DFT results

## ZnGaF5 in Immm, uniaxial strain ∥ [100]: +3%, transverse dimensions constant
GGA-PBEsol results
remark: doubtful: two programs disagree under PBEsol
total energy per atom referenced to zero strain: 7.575 meV atom⁻¹

## ordered W0.75Mo0.25O3 in I4mm, biaxial ε∥ = -1%, (110) plane
r²SCAN results
total energy per atom referenced to zero strain: 2.395 meV atom⁻¹
mean in-plane stress σ∥ (positive = tensile): -2.451 GPa

## Mg3SnSe2Te2 in R3m, biaxial ε∥ = +2.4%, (11-20) plane
PET-MAD-S 1.6 (machine-learned potential) results
total energy per atom referenced to zero strain: 8.152 meV atom⁻¹
mean in-plane stress σ∥ (positive = tensile): 1.937 GPa

## K2CdSiTe4 in Fmm2, biaxial ε∥ = +0.75%, (010) plane
PET-OMAD-S (machine-learned potential) results
total energy per atom referenced to zero strain: 0.452 meV atom⁻¹
mean in-plane stress σ∥ (positive = tensile): 0.304 GPa

## Cd3MnS3Se in Amm2, biaxial ε∥ = -1%, (001) plane
MACE-MPA-0 (machine-learned potential) results
total energy per atom referenced to zero strain: 0.646 meV atom⁻¹
mean in-plane stress σ∥ (positive = tensile): -0.401 GPa

## Au2Ag2Ga in P4/mbm, uniaxial strain ∥ [110]: -3%, transverse dimensions constant
MACE-MPA-0 (machine-learned potential) results
total energy per atom referenced to zero strain: 7.264 meV atom⁻¹
uniaxial stress σ (positive in tension): -4.210 GPa

## MgRuIn in Amm2, -2.4% biaxial strain in the (001) plane
GGA-PBEsol results
total energy per atom referenced to zero strain: 14.82 meV atom⁻¹
mean in-plane stress σ∥ (positive = tensile): -6.006 GPa

## Ni3Pt4Cu in P4/mmm, uniaxial strain ∥ [001]: +3%, transverse dimensions constant
EAM (force field) results
total energy per atom referenced to zero strain: 8.035 meV atom⁻¹
uniaxial stress σ (positive in tension): 6.683 GPa

## beta-molybdenum digermanide in I4/mmm, under uniaxial strain of -1.5% in the [100] direction
PET-OMat-S (machine-learned potential) results
total energy per atom referenced to zero strain: 2.541 meV atom⁻¹
uniaxial stress σ (positive in tension): -3.573 GPa

## Hg2GeTe4 in I-4, (100) in-plane biaxial strain of -3%, no out-of-plane cell relaxation
GAM results
total energy per atom referenced to zero strain: 11.06 meV atom⁻¹
mean in-plane stress σ∥ (positive = tensile): -1.589 GPa

## hafnium pentatelluride (HfTe5) in Cmcm, uniaxial strain ∥ [100]: -4.5%, transverse dimensions constant
SCAN+rVV10 results
remark: doubtful
total energy per atom referenced to zero strain: 18.02 meV atom⁻¹

## Nb2VN3 in Cm, under uniaxial strain of +2.4% in the [100] direction
MACE-MPA-0 (machine-learned potential) results
total energy per atom referenced to zero strain: 6.019 meV atom⁻¹
uniaxial stress σ (positive in tension): 7.834 GPa

## Cs3KRb2O6 in Imm2, biaxial ε∥ = +1.2%, (001) plane
SevenNet-l3i5 (machine-learned potential) results
total energy per atom referenced to zero strain: 1.069 meV atom⁻¹
mean in-plane stress σ∥ (positive = tensile): 0.556 GPa

## zircon-type bismuth vanadium tetraoxide, biaxial ε∥ = +2.4%, (001) plane
PET-OMat-S (machine-learned potential) results
total energy per atom referenced to zero strain: 8.471 meV atom⁻¹
mean in-plane stress σ∥ (positive = tensile): 3.538 GPa

## ordered Mg0.5Hg0.5S in Cm, biaxial ε∥ = -2%, (001) plane
PET-OMat-S (machine-learned potential) results
total energy per atom referenced to zero strain: 3.923 meV atom⁻¹
mean in-plane stress σ∥ (positive = tensile): -1.286 GPa

## high-pressure clinoenstatite (MgSiO3) in C2/c, +3.6% shear strain between [001] and [010]
GGA-PBEsol results
total energy per atom referenced to zero strain: 3.783 meV atom⁻¹
shear stress τ: 3.320 GPa

## ordered Hf1.5Zr0.5Ni2GaSb in C2, under uniaxial strain of +1.2% in the [001] direction
SevenNet-0 (machine-learned potential) results
total energy per atom referenced to zero strain: 1.059 meV atom⁻¹
uniaxial stress σ (positive in tension): 1.503 GPa

## PuRu in Pm-3m, under uniaxial strain of +0.8% in the [110] direction
PET-OMat-S (machine-learned potential) results
total energy per atom referenced to zero strain: 0.193 meV atom⁻¹
uniaxial stress σ (positive in tension): 0.429 GPa

## KAgO2 in Pmmm, biaxial ε∥ = -2%, (001) plane
PET-MAD-S 1.6 (machine-learned potential) results
total energy per atom referenced to zero strain: 5.550 meV atom⁻¹
mean in-plane stress σ∥ (positive = tensile): -2.940 GPa

## Cr2TaMoC4 in Pmm2, under uniaxial strain of +0.75% in the [010] direction
MACE-MPA-0 (machine-learned potential) results
total energy per atom referenced to zero strain: 0.841 meV atom⁻¹
uniaxial stress σ (positive in tension): 3.688 GPa

## SrPtF6 in Fm-3m, (001) in-plane biaxial strain of +4.5%, no out-of-plane cell relaxation
LDA results
total energy per atom referenced to zero strain: 35.86 meV atom⁻¹
mean in-plane stress σ∥ (positive = tensile): 5.590 GPa

## TlSe-type In0.5Ga0.5Se, biaxial ε∥ = +2.4%, (001) plane
PET-OMat-S (machine-learned potential) results
total energy per atom referenced to zero strain: 4.077 meV atom⁻¹
mean in-plane stress σ∥ (positive = tensile): 0.965 GPa

## Ag4WO5 in I4/m, biaxial ε∥ = +1%, (001) plane
GAM results
total energy per atom referenced to zero strain: 0.705 meV atom⁻¹
mean in-plane stress σ∥ (positive = tensile): 0.900 GPa

## Ca2Pd3AgGa4 in P-4m2, biaxial ε∥ = -0.5%, (001) plane
r²SCAN results
remark: doubtful
total energy per atom referenced to zero strain: 0.204 meV atom⁻¹

## Mg2ZrPbO6 in R3, biaxial ε∥ = +2%, (0001) plane
r²SCAN results
total energy per atom referenced to zero strain: 8.883 meV atom⁻¹
mean in-plane stress σ∥ (positive = tensile): 6.188 GPa

## AgHg2GaTe4 in I-42m, -0.75% biaxial strain in the (001) plane
r²SCAN results
total energy per atom referenced to zero strain: 0.494 meV atom⁻¹
mean in-plane stress σ∥ (positive = tensile): -0.317 GPa

## HgAsSb in P3m1, biaxial ε∥ = +1%, (0001) plane
SevenNet-0+D3(BJ) (machine-learned potential) results
total energy per atom referenced to zero strain: 0.604 meV atom⁻¹
mean in-plane stress σ∥ (positive = tensile): 0.388 GPa

## UCdO4 in Cmmm, +2.4% uniaxial strain along [001]
r²SCAN results
total energy per atom referenced to zero strain: 6.239 meV atom⁻¹
uniaxial stress σ (positive in tension): 5.767 GPa

## YAlGeO5 in Pbam, +2.25% shear strain between [100] and [001]
MACE-MPA-0 (machine-learned potential) results
total energy per atom referenced to zero strain: 1.758 meV atom⁻¹
shear stress τ: 2.273 GPa

## Cd2Ge3O8 in C2/m, under uniaxial strain of +1.2% in the [100] direction
CHGNet 0.3.0 (machine-learned potential) results
total energy per atom referenced to zero strain: 0.608 meV atom⁻¹
uniaxial stress σ (positive in tension): 1.366 GPa

## Hf6RhPb2 in P-62m, under uniaxial strain of +2% in the [0001] direction
GGA-PBEsol results
remark: doubtful
total energy per atom referenced to zero strain: 2.243 meV atom⁻¹

## In2GaAlSb2As2 in Cm, +1.6% uniaxial strain along [001], other dimensions held
GGA-PBEsol results
total energy per atom referenced to zero strain: 2.030 meV atom⁻¹
uniaxial stress σ (positive in tension): 1.459 GPa